First-principles data

orthorhombic W2RhPt [Pmm2] was studied in r2SCAN meta-GGA, where its W 5d electron count per atom (filled states) equals 4.9, its normalized first moment of the occupied W 5d projected density of states about EF equals -2.90 eV, its Rh 4d electron count per atom (filled states) equals 8.2, its normalized first moment of the occupied Rh 4d projected density of states about EF equals -3.22 eV, its Pt 5d electron count per atom (filled states) equals 8.7 and its normalized first moment of the occupied Pt 5d projected density of states about EF equals -4.72 eV.
Within r2SCAN meta-GGA, tetragonal NbVW [P4/nmm] is found to have a Nb 4d electron count per atom (filled states) of 4.3, a normalized first moment of the occupied Nb 4d projected density of states about EF of -2.03 eV, a V 3d electron count per atom (filled states) of 3.9, a normalized first moment of the occupied V 3d projected density of states about EF of -1.42 eV, a W 5d electron count per atom (filled states) of 5.0 and a normalized first moment of the occupied W 5d projected density of states about EF of -2.12 eV.
Within r2SCAN meta-GGA, rhombohedral Ba6RhAgAu2 [R3] is found to have a Ba 5p electron count per atom (filled states) of 6.0, a normalized first moment of the occupied Ba 5p projected density of states about EF of -14.24 eV, a Rh 4d electron count per atom (filled states) of 9.1, a normalized first moment of the occupied Rh 4d projected density of states about EF of -1.74 eV, an Ag 4d electron count per atom (filled states) of 9.9 and a normalized first moment of the occupied Ag 4d projected density of states about EF of -4.93 eV.
rhombohedral BaLaIr [R-3m] was studied in r2SCAN+rVV10, where its Ir 5d electron count per atom (filled states) equals 8.3 and its normalized first moment of the occupied Ir 5d projected density of states about EF equals -2.29 eV.
Within r2SCAN meta-GGA, tetragonal La2Zn4Ge3Si [P-4m2] is found to have a Ge 4s electron count per atom (filled states) of 1.6, a normalized first moment of the occupied Ge 4s projected density of states about EF of -9.22 eV, a Ge 4p electron count per atom (filled states) of 3.5, a normalized first moment of the occupied Ge 4p projected density of states about EF of -3.45 eV, a Si 3p electron count per atom (filled states) of 3.2 and a normalized first moment of the occupied Si 3p projected density of states about EF of -3.52 eV.
Within r2SCAN+rVV10, monoclinic BaSr2LaSe4 [P2/m] is found to have a Ba 5p electron count per atom (filled states) of 6.0, a normalized first moment of the occupied Ba 5p projected density of states about EF of -14.26 eV, a La 5d electron count per atom (filled states) of 2.0, a La 4f electron count per atom (filled states) of 0.2, a normalized first moment of the occupied La 4f projected density of states about EF of -3.15 eV and a Se 4p electron count per atom (filled states) of 5.2.
tetragonal La2MgAg4Ga3 [P-4m2] was studied in r2SCAN meta-GGA, where its La 5d electron count per atom (filled states) equals 2.1, its normalized first moment of the occupied La 5d projected density of states about EF equals -1.93 eV, its La 4f electron count per atom (filled states) equals 0.1, its normalized first moment of the occupied La 4f projected density of states about EF equals -1.48 eV, its Ag 4d electron count per atom (filled states) equals 9.7 and its normalized first moment of the occupied Ag 4d projected density of states about EF equals -5.22 eV.
Within r2SCAN+rVV10, triclinic C15H6BrNO3 [P-1] is found to have a C 2p electron count per atom (filled states) of 2.6, an occupied C 2p band centre relative to the VBM of -5.03 eV, a H 1s electron count per atom (filled states) of 0.6, an occupied H 1s band centre relative to the VBM of -5.92 eV, an O 2p electron count per atom (filled states) of 4.6 and an occupied O 2p band centre relative to the VBM of -4.04 eV.